According to r2SCAN meta-GGA, ScCr6Ge6 [Amm2] has a rms displacement at 298 K (Ge, a) of 0.063 Å, a rms displacement at 298 K (Ge, b) of 0.084 Å and a rms displacement at 298 K (Ge, c) of 0.082 Å.
At the r2SCAN meta-GGA level, gallium orthotantalate (GaTaO4) [C2/m] shows a rms displacement at 298 K (Ga, a) of 0.067 Å, a rms displacement at 298 K (Ga, b) of 0.066 Å, a rms displacement at 298 K (Ga, c) of 0.061 Å, a rms displacement at 298 K (Ta, a) of 0.060 Å, a rms displacement at 298 K (Ta, b) of 0.052 Å and a rms displacement at 298 K (Ta, c) of 0.056 Å.
According to r2SCAN meta-GGA, BaBiAlO4 [P21/m] has a rms displacement at 298 K (Al, a) of 0.097 Å, a rms displacement at 298 K (Al, b) of 0.095 Å, a rms displacement at 298 K (Al, c) of 0.103 Å, a rms displacement at 298 K (O, a) of 0.125 Å, a rms displacement at 298 K (O, b) of 0.133 Å and a rms displacement at 298 K (O, c) of 0.131 Å.
At the r²SCAN+U+rVV10 level, Tutton salt Tl2Mn(SO4)2·6H2O shows a rms displacement at 298 K (H, a) of 0.201 Å, a rms displacement at 298 K (H, b) of 0.206 Å, a rms displacement at 298 K (H, c) of 0.199 Å, a rms displacement at 298 K (S, a) of 0.152 Å, a rms displacement at 298 K (S, b) of 0.141 Å and a rms displacement at 298 K (S, c) of 0.134 Å.
At the r²SCAN+U level, Li4FeSbO6 [C2] shows a rms displacement at 298 K (Li, a) of 0.147 Å, a rms displacement at 298 K (Li, b) of 0.129 Å, a rms displacement at 298 K (Li, c) of 0.134 Å, a rms displacement at 298 K (Fe, a) of 0.064 Å, a rms displacement at 298 K (Fe, b) of 0.064 Å and a rms displacement at 298 K (Fe, c) of 0.079 Å.
At the r2SCAN meta-GGA level, CaPtTeO6 [P312] shows a rms displacement at 298 K (O, c) of 0.089 Å and a rms displacement at 298 K (O, perpendicular to c) of 0.078 Å.
At the r²SCAN+rVV10 level, vanadyl arsenate (VO(AsO4)) [P21/c] shows a rms displacement at 298 K (O, a) of 0.094 Å, a rms displacement at 298 K (O, b) of 0.103 Å and a rms displacement at 298 K (O, c) of 0.093 Å.
At the r2SCAN meta-GGA level, CaMgGe [Pnma] shows a rms displacement at 298 K (Ca, a) of 0.097 Å, a rms displacement at 298 K (Ca, b) of 0.103 Å, a rms displacement at 298 K (Ca, c) of 0.099 Å, a rms displacement at 298 K (Mg, a) of 0.102 Å, a rms displacement at 298 K (Mg, b) of 0.096 Å and a rms displacement at 298 K (Mg, c) of 0.098 Å.
At the r²SCAN+rVV10 level, CsCeCuS3 [Cmcm] shows a rms displacement at 298 K (Cs, a) of 0.123 Å, a rms displacement at 298 K (Cs, b) of 0.120 Å, a rms displacement at 298 K (Cs, c) of 0.159 Å, a rms displacement at 298 K (Ce, a) of 0.073 Å, a rms displacement at 298 K (Ce, b) of 0.108 Å and a rms displacement at 298 K (Ce, c) of 0.075 Å.
According to r2SCAN meta-GGA, α-europium(II) metaborate has a rms displacement at 298 K (O, a) of 0.083 Å, a rms displacement at 298 K (O, b) of 0.081 Å and a rms displacement at 298 K (O, c) of 0.155 Å.
According to r2SCAN meta-GGA, MgZrPt2Bi2 [I-42d] has a rms displacement at 298 K (Mg, c) of 0.100 Å, a rms displacement at 298 K (Mg, perpendicular to c) of 0.105 Å, a rms displacement at 298 K (Zr, c) of 0.071 Å, a rms displacement at 298 K (Zr, perpendicular to c) of 0.070 Å, a rms displacement at 298 K (Pt, c) of 0.079 Å and a rms displacement at 298 K (Pt, perpendicular to c) of 0.078 Å.
According to r²SCAN+U, NiTi2O2(PO4)2 [P21/c] has a rms displacement at 298 K (P, a) of 0.060 Å, a rms displacement at 298 K (P, b) of 0.059 Å, a rms displacement at 298 K (P, c) of 0.066 Å, a rms displacement at 298 K (O, a) of 0.089 Å, a rms displacement at 298 K (O, b) of 0.083 Å and a rms displacement at 298 K (O, c) of 0.089 Å.
According to r2SCAN meta-GGA, Y4TiSi2O9F6 [Cmcm] has a rms displacement at 298 K (Si, a) of 0.060 Å, a rms displacement at 298 K (Si, b) of 0.058 Å, a rms displacement at 298 K (Si, c) of 0.067 Å, a rms displacement at 298 K (O, a) of 0.076 Å, a rms displacement at 298 K (O, b) of 0.074 Å and a rms displacement at 298 K (O, c) of 0.084 Å.
At the r²SCAN+U level, La2TiVO6 [P21/c] shows a rms displacement at 298 K (V, a) of 0.058 Å, a rms displacement at 298 K (V, b) of 0.059 Å, a rms displacement at 298 K (V, c) of 0.058 Å, a rms displacement at 298 K (O, a) of 0.081 Å, a rms displacement at 298 K (O, b) of 0.085 Å and a rms displacement at 298 K (O, c) of 0.082 Å.
At the r2SCAN meta-GGA level, Na2Mg(CO3)2 [R-3] shows a rms displacement at 298 K (O, c) of 0.118 Å and a rms displacement at 298 K (O, perpendicular to c) of 0.098 Å.
At the r2SCAN meta-GGA level, LiDyS2 [R-3m] shows a rms displacement at 298 K (Li, c) of 0.170 Å, a rms displacement at 298 K (Li, perpendicular to c) of 0.206 Å, a rms displacement at 298 K (Dy, c) of 0.103 Å, a rms displacement at 298 K (Dy, perpendicular to c) of 0.079 Å, a rms displacement at 298 K (S, c) of 0.092 Å and a rms displacement at 298 K (S, perpendicular to c) of 0.089 Å.
According to r2SCAN meta-GGA, Hf2TiN [Immm] has a rms displacement at 298 K (Hf, a) of 0.060 Å, a rms displacement at 298 K (Hf, b) of 0.070 Å, a rms displacement at 298 K (Hf, c) of 0.058 Å, a rms displacement at 298 K (Ti, a) of 0.070 Å, a rms displacement at 298 K (Ti, b) of 0.053 Å and a rms displacement at 298 K (Ti, c) of 0.082 Å.
According to r²SCAN+rVV10, BiAsO3 [P21/c] has a rms displacement at 298 K (O, a) of 0.111 Å, a rms displacement at 298 K (O, b) of 0.134 Å and a rms displacement at 298 K (O, c) of 0.101 Å.
According to r2SCAN meta-GGA, TiCuSi [Pnma] has a rms displacement at 298 K (Si, a) of 0.070 Å, a rms displacement at 298 K (Si, b) of 0.065 Å and a rms displacement at 298 K (Si, c) of 0.073 Å.
According to r2SCAN meta-GGA, CaP2S6 [C2/c] has a rms displacement at 298 K (S, a) of 0.133 Å, a rms displacement at 298 K (S, b) of 0.157 Å and a rms displacement at 298 K (S, c) of 0.140 Å.
At the r²SCAN+rVV10 level, BaCaCdSb2 [Cmc21] shows a rms displacement at 298 K (Ba, a) of 0.107 Å, a rms displacement at 298 K (Ba, b) of 0.103 Å, a rms displacement at 298 K (Ba, c) of 0.133 Å, a rms displacement at 298 K (Ca, a) of 0.107 Å, a rms displacement at 298 K (Ca, b) of 0.121 Å and a rms displacement at 298 K (Ca, c) of 0.101 Å.
According to r²SCAN+rVV10, Ba4PbCl10 [R-3m] has a rms displacement at 298 K (Ba, c) of 0.120 Å, a rms displacement at 298 K (Ba, perpendicular to c) of 0.114 Å, a rms displacement at 298 K (Pb, c) of 0.130 Å, a rms displacement at 298 K (Pb, perpendicular to c) of 0.265 Å, a rms displacement at 298 K (Cl, c) of 0.130 Å and a rms displacement at 298 K (Cl, perpendicular to c) of 0.129 Å.
At the r2SCAN meta-GGA level, SrAu2S4 [I41/a] shows a rms displacement at 298 K (Sr, c) of 0.103 Å, a rms displacement at 298 K (Sr, perpendicular to c) of 0.116 Å, a rms displacement at 298 K (Au, c) of 0.075 Å, a rms displacement at 298 K (Au, perpendicular to c) of 0.097 Å, a rms displacement at 298 K (S, c) of 0.087 Å and a rms displacement at 298 K (S, perpendicular to c) of 0.112 Å.
According to r2SCAN meta-GGA, MgScGaO4 [Imma] has a rms displacement at 298 K (Mg, a) of 0.067 Å, a rms displacement at 298 K (Mg, b) of 0.073 Å, a rms displacement at 298 K (Mg, c) of 0.068 Å, a rms displacement at 298 K (Sc, a) of 0.067 Å, a rms displacement at 298 K (Sc, b) of 0.056 Å and a rms displacement at 298 K (Sc, c) of 0.063 Å.